{"formula": "SSeSr2", "sg": "R-3m", "xc": "TASK", "calculated band-gap energy [eV]": 3.78}
{"formula": "Ni2PdPt3Sb6", "sg": "R-3", "xc": "HISS", "calculated band-gap energy [eV]": 0.00}